Calculated properties

ordered CaMgGe0.5Si0.5 (P4mm) by r2SCAN meta-GGA -> principal component of the electric field gradient at the magnesium site 0.153 ×10²¹ V/m², electric field gradient asymmetry η at the magnesium nucleus 0.93, unsigned quadrupole coupling constant (QCC) of Mg 0.739 MHz, highest Mg NQR frequency 0.197 MHz, principal component of the electric field gradient at the germanium site 3.73 ×10²¹ V/m², electric field gradient asymmetry η at the germanium nucleus 0.00
CaZn2B2O6 (P-3) by r2SCAN+rVV10 -> principal component of the electric field gradient at the calcium site -2.13 ×10²¹ V/m², electric field gradient asymmetry η at the calcium nucleus 0.00, unsigned quadrupole coupling constant (QCC) of Ca 2.11 MHz, highest Ca NQR frequency 0.451 MHz, principal component of the electric field gradient at the zinc site 17.5 ×10²¹ V/m², electric field gradient asymmetry η at the zinc nucleus 0.00
SrLaCuAlO5 (Pbcm) by r2SCAN+U -> principal component of the electric field gradient at the aluminum site -1.60 ×10²¹ V/m², electric field gradient asymmetry η at the aluminum nucleus 0.62, unsigned quadrupole coupling constant (QCC) of Al 5.68 MHz, highest Al NQR frequency 1.60 MHz
Sn2Rh2Ba (P4/nmm) by r2SCAN meta-GGA -> principal component of the electric field gradient at the barium site 1.33 ×10²¹ V/m², electric field gradient asymmetry η at the barium nucleus 0.00, unsigned quadrupole coupling constant (QCC) of Ba 7.57 MHz, highest Ba NQR frequency 3.78 MHz
C3H6N10O (P2_1/c) by r2SCAN+rVV10 -> principal component of the electric field gradient at the oxygen site -19.4 ×10²¹ V/m², electric field gradient asymmetry η at the oxygen nucleus 0.74, unsigned quadrupole coupling constant (QCC) of O 12.0 MHz, highest O NQR frequency 3.32 MHz
AsP2 (C2/m) by r2SCAN+rVV10 -> principal component of the electric field gradient at the arsenic site -12.9 ×10²¹ V/m², electric field gradient asymmetry η at the arsenic nucleus 0.53, unsigned quadrupole coupling constant (QCC) of As 97.3 MHz, highest As NQR frequency 50.9 MHz
IrNaRb3O4 (C2/c) by r2SCAN meta-GGA -> principal component of the electric field gradient at the sodium site -3.01 ×10²¹ V/m², electric field gradient asymmetry η at the sodium nucleus 0.90, unsigned quadrupole coupling constant (QCC) of Na 7.57 MHz, highest Na NQR frequency 4.27 MHz
MgHg2Se3 (Imm2) by r2SCAN+rVV10 -> principal component of the electric field gradient at the magnesium site -0.27 ×10²¹ V/m², electric field gradient asymmetry η at the magnesium nucleus 0.57, unsigned quadrupole coupling constant (QCC) of Mg 1.28 MHz, highest Mg NQR frequency 0.364 MHz